r2SCAN+rVV10 run on F-substituted SrO-terminated tetragonal SrTiO3(001), initially bare, with 0.8 O per nm² each swapped for 2 F, 1.21 nm² slab cell (remark: from a provisional projection) finished: baseline mean ICOHP per surviving Sr–O back bond, prior to modification, surface Sr that goes on to bond 1 added F = -0.62 eV, avg. ICOHP (Sr–O back bonds, intact), after modification, surface Sr bound to 1 added F = -0.60 eV
r2SCAN+rVV10 run on a rearranged form of hydroxylated hexagonal La2O3(0001), with OH, after adsorbing 3.3 HF per nm², 1.20 nm² cell (remark: a rebuilt layer, which a real surface needn't reach; from a provisional projection) finished: baseline mean ICOHP per surviving La–O back bond, prior to modification, surface La that goes on to bond 1 added F = -3.08 eV, avg. ICOHP (La–O back bonds, intact), after modification, surface La bound to 1 added F = -2.94 eV
r2SCAN+rVV10 run on initially clean anatase TiO2(001) after adsorption of 3.1 HCl/nm², 1.28 nm² slab cell (remark: a rebuilt layer, which a real surface needn't reach; from a provisional projection; the starting surface has a lower form) finished: baseline mean ICOHP per surviving Ti–O back bond, prior to modification, surface Ti that goes on to bond 1 added Cl = -4.42 eV, avg. ICOHP (Ti–O back bonds, intact), after modification, surface Ti bound to 1 added Cl = -4.69 eV